TaPb2ScO6 in Pmm2, [100] axis strained uniaxially by -1% by SevenNet-0 (machine-learned potential) -> volume 14.2 A^3/atom